Computed values

ZrCrCN (space group P3m1), (11-20) surface, 6.0 Å film by GGA-PBEsol -> workfunction 3.09 eV
BiSbTe3, neutral V_{Bi} in a sheet, 20-atom cell by revPBE+D3(BJ) (remark: doubtful: the cell, or its vacuum, may be too small for this result) -> workfunction 4.48 eV